Computed values

| crystal | space group | theory | lowest zone-center optical phonon frequency (negative if imaginary) [cm^-1] |
|---|---|---|---|
| CdNa2SiSe4 | I-4, #82 | DFT (PBEsol) | 38.06 |
| dinickel boride | Pnma, #62 | PET-OMat-S (machine-learned potential) | 82.50 |
| Sc3CoGa3Sn2 | P-62m | DFT (PBEsol) | 105.0 |
| PtV3N | C2/m, #12 | PET-OMat-S (machine-learned potential) | 96.87 |
| MnHfF6 | R-3 | DFT (PBEsol) | 17.47 |
| Fe2NbTe3 | P21/m, #11 | rVV10 | 53.60 |
| Mo4WS4Se6 | Cm, #8 | rVV10 | 50.06 |
| CuAg2Mg | Fm-3m, #225 | MACE-MPA-0 (machine-learned potential) | 99.92 |
| MgIrP | P21/c | PET-MAD-S 1.6 (machine-learned potential) | 91.53 |
| Hg3SnS4 | I-42m, #121 | DFT (PBEsol) | 21.25 |
| V3Ru2Fe2 | R-3m | SevenNet-0 (machine-learned potential) | 102.0 |
| RuCo4Si5 | P4/mmm | PET-OMat-S (machine-learned potential) | 70.15 |
| CuScCaSe3 | P21/m, #11 | DFT (PBEsol) | 59.55 |
| HgAg2GeSe3Te | Cm, #8 | DFT (PBEsol) | 16.70 |
| Li2PtBr6 | P-31m | rVV10 | 50.46 |
| HfBaAs2 | R-3m, #166 | PET-OMat-S (machine-learned potential) | 77.23 |